Calculated properties

The carbon-tellurium pair (C$_{\mathrm{As}}$–Te$_{\mathrm{As}}$) in CuAu-type InGaAs$_{2}$ ((001) layers occupied alternately by In and Ga (in practice a mostly random solid solution), charge q = 0) was studied in r²SCAN, where its Bader charge of In (mean over 2 atoms 5.2 Å from the defect's centre) equals 0.71 e, its Bader charge of As (mean over 2 atoms 5.2 Å from the defect's centre) equals -0.70 e, its Bader charge of As (mean over 2 atoms 5.4 Å from the defect's centre) equals -0.69 e, its Bader charge of As (one atom 6.0 Å from the defect's centre) equals -0.70 e and its Bader charge of In (one atom 6.7 Å from the defect's centre) equals 0.70 e.